Simulation summary

formula & theory & remark & result \\
\hline
amorphous hafnium yttrium aluminum oxide (Y/(Hf+Y+Al) = 0.34, Al/(Hf+Y+Al) = 0.14) & r2SCAN with HSE06's shift & a learned potential made the glass & calculated Tauc band gap 5.54 eV; index of refraction at 633 nm 2.024 \\
amorphous Al80Si12Zr8 oxynitride with 39% N & r2SCAN with HSE06's shift & a learned potential made the glass & calculated Tauc band gap 3.97 eV; index of refraction at 633 nm 1.905 \\
amorphous yttrium silicon zirconium oxide (Si/(Y+Si+Zr) = 0.29, Zr/(Y+Si+Zr) = 0.21) & r2SCAN with HSE06's shift & a learned potential made the glass & calculated Tauc band gap 5.60 eV; index of refraction at 633 nm 1.895 \\
amorphous SiCaON (32.5 at.% Si, 3.2 at.% Ca, 56.6 at.% O and 7.7 at.% N) & r2SCAN with HSE06's shift & a learned potential made the glass & calculated Tauc band gap 6.18 eV; index of refraction at 633 nm 1.569 \\
amorphous zinc tin tungsten oxide (Sn/(Zn+Sn+W) = 0.33, W/(Zn+Sn+W) = 0.15) & r2SCAN with HSE06's shift & a learned potential made the glass & calculated Tauc band gap 3.30 eV; index of refraction at 633 nm 2.051 \\
amorphous niobium hafnium zirconium oxide (Hf/(Nb+Hf+Zr) = 0.34, Zr/(Nb+Hf+Zr) = 0.3) & r2SCAN with HSE06's shift & a learned potential made the glass & calculated Tauc band gap 4.55 eV; index of refraction at 633 nm 2.151 \\
amorphous ZrHfON (18.4 at.% Zr, 16.3 at.% Hf, 56.8 at.% O and 8.5 at.% N) & r2SCAN with HSE06's shift & a learned potential made the glass & calculated Tauc band gap 3.90 eV; index of refraction at 633 nm 2.273 \\
amorphous HfSiZrON (21.9 at.% Hf, 11.3 at.% Si, 4.5 at.% Zr, 35.5 at.% O and 26.7 at.% N) & r2SCAN with HSE06's shift & a learned potential made the glass & calculated Tauc band gap 3.53 eV; index of refraction at 633 nm 2.272 \\
amorphous boron phosphorus silicon oxide (P/(B+P+Si) = 0.26, Si/(B+P+Si) = 0.21) & r2SCAN with HSE06's shift & a learned potential made the glass & calculated Tauc band gap 7.67 eV; index of refraction at 633 nm 1.499 \\
amorphous SiAlON (25.6 at.% Si, 13.2 at.% Al, 41.6 at.% O and 19.6 at.% N) & r2SCAN with HSE06's shift & a learned potential made the glass & calculated Tauc band gap 5.43 eV; index of refraction at 633 nm 1.720 \\
amorphous hafnium niobium silicon oxide (Nb/(Hf+Nb+Si) = 0.14, Si/(Hf+Nb+Si) = 0.12) & r2SCAN with HSE06's shift & a learned potential made the glass & calculated Tauc band gap 4.69 eV; index of refraction at 633 nm 2.030 \\
amorphous tantalum titanium oxide (Ti/(Ta+Ti) = 0.07) & r2SCAN with HSE06's shift & a learned potential made the glass & calculated Tauc band gap 4.52 eV; index of refraction at 633 nm 2.124 \\
amorphous yttrium zirconium niobium oxide (Zr/(Y+Zr+Nb) = 0.3, Nb/(Y+Zr+Nb) = 0.15) & r2SCAN with HSE06's shift & a learned potential made the glass & calculated Tauc band gap 4.52 eV; index of refraction at 633 nm 2.086 \\
amorphous lanthanum hafnium yttrium oxide (Hf/(La+Hf+Y) = 0.45, Y/(La+Hf+Y) = 0.05) & r2SCAN with HSE06's shift & a learned potential made the glass & calculated Tauc band gap 5.34 eV; index of refraction at 633 nm 2.056 \\
amorphous Ge19Se72S9 & r2SCAN with HSE06's shift & a learned potential made the glass; this method failed a lab check: Tauc gap, between like materials & calculated Tauc band gap 1.83 eV \\
amorphous Ge–Te–Se (50 at.% Ge, 15 at.% Te and 35 at.% Se) & r2SCAN with HSE06's shift & a learned potential made the glass; this method failed a lab check: Tauc gap, between like materials & calculated Tauc band gap 0.583 eV \\
amorphous titanium tantalum hafnium silicon oxide (Ta/(Ti+Ta+Hf+Si) = 0.28, Hf/(Ti+Ta+Hf+Si) = 0.2, Si/(Ti+Ta+Hf+Si) = 0.1) & r2SCAN with HSE06's shift & a learned potential made the glass & calculated Tauc band gap 4.32 eV; index of refraction at 633 nm 2.148 \\
amorphous zirconium aluminum hafnium yttrium oxide (Al/(Zr+Al+Hf+Y) = 0.17, Hf/(Zr+Al+Hf+Y) = 0.17, Y/(Zr+Al+Hf+Y) = 0.1) & r2SCAN with HSE06's shift & a learned potential made the glass & calculated Tauc band gap 5.28 eV; index of refraction at 633 nm 2.092 \\
amorphous La90Al10 oxide & r2SCAN with HSE06's shift & a learned potential made the glass & calculated Tauc band gap 5.02 eV; index of refraction at 633 nm 2.049 \\
amorphous zirconium lanthanum silicon aluminum oxide (La/(Zr+La+Si+Al) = 0.26, Si/(Zr+La+Si+Al) = 0.26, Al/(Zr+La+Si+Al) = 0.12) & r2SCAN with HSE06's shift & a learned potential made the glass & calculated Tauc band gap 5.48 eV; index of refraction at 633 nm 1.930 \\
amorphous hafnium yttrium strontium oxide (Y/(Hf+Y+Sr) = 0.23, Sr/(Hf+Y+Sr) = 0.07) & r2SCAN with HSE06's shift & a learned potential made the glass & calculated Tauc band gap 5.53 eV; index of refraction at 633 nm 2.043 \\
amorphous SiCaON (34.1 at.% Si, 3.4 at.% Ca, 44.4 at.% O and 18.1 at.% N) & r2SCAN with HSE06's shift & a learned potential made the glass & calculated Tauc band gap 5.36 eV; index of refraction at 633 nm 1.637 \\
amorphous Ti63Nb24La13 oxide & r2SCAN with HSE06's shift & a learned potential made the glass & calculated Tauc band gap 4.16 eV; index of refraction at 633 nm 2.288 \\
amorphous tantalum niobium oxide (Ta0.58Nb0.42O2.5) & r2SCAN with HSE06's shift & a learned potential made the glass & calculated Tauc band gap 4.37 eV; index of refraction at 633 nm 2.087 \\
amorphous Ta87Zr13 oxide & r2SCAN with HSE06's shift & a learned potential made the glass & calculated Tauc band gap 4.72 eV; index of refraction at 633 nm 2.112 \\
amorphous La45Hf30Al18Zr7 oxide & r2SCAN with HSE06's shift & a learned potential made the glass & calculated Tauc band gap 5.48 eV; index of refraction at 633 nm 2.028 \\
amorphous Ge–Sb–Te–Se (22 at.% Ge, 9 at.% Sb, 45 at.% Te and 24 at.% Se) & r2SCAN with HSE06's shift & a learned potential made the glass; this method failed a lab check: Tauc gap, between like materials & calculated Tauc band gap 0.788 eV \\
amorphous lead aluminum lanthanum tellurium oxide (Pb/(Pb+Al+La+Te) = 0.19, Al/(Pb+Al+La+Te) = 0.15, La/(Pb+Al+La+Te) = 0.15) & r2SCAN with HSE06's shift & a learned potential made the glass & calculated Tauc band gap 3.53 eV; index of refraction at 633 nm 2.116 \\
amorphous zirconium magnesium oxide (Mg/(Zr+Mg) = 0.48) & r2SCAN with HSE06's shift & a learned potential made the glass & calculated Tauc band gap 5.28 eV; index of refraction at 633 nm 2.005 \\
amorphous aluminum zirconium tantalum oxide (Zr/(Al+Zr+Ta) = 0.31, Ta/(Al+Zr+Ta) = 0.17) & r2SCAN with HSE06's shift & a learned potential made the glass & calculated Tauc band gap 5.07 eV; index of refraction at 633 nm 1.953 \\
amorphous Si29Sr27B24Ti20 oxide & r2SCAN with HSE06's shift & a learned potential made the glass & calculated Tauc band gap 4.28 eV; index of refraction at 633 nm 1.722 \\
amorphous tantalum hafnium strontium oxide (Hf/(Ta+Hf+Sr) = 0.22, Sr/(Ta+Hf+Sr) = 0.18) & r2SCAN with HSE06's shift & a learned potential made the glass & calculated Tauc band gap 4.83 eV; index of refraction at 633 nm 2.014 \\